{"compound": "cubic Li8Ag5", "space_group": "I-43m", "system": "compare: mixture", "method": "PBEsol against the same mixture relaxed again", "energy in PBEsol above the mixture of its competing phases [meV per atom]": -6}
{"compound": "orthorhombic Bi2Fe4O9", "space_group": "Pbam", "system": "compare: mixture", "method": "PBEsol against the same mixture relaxed again", "energy in PBEsol above the mixture of its competing phases [meV per atom]": 15}
{"compound": "tetragonal CaPd2As2", "space_group": "I4/mmm", "system": "compare: mixture", "method": "PBEsol against the same mixture relaxed again", "energy in PBEsol above the mixture of its competing phases [meV per atom]": 8}
{"compound": "LaCu2In", "space_group": "Fm-3m", "system": "compare: mixture", "method": "PBEsol against the same mixture relaxed again", "energy in PBEsol above the mixture of its competing phases [meV per atom]": 52}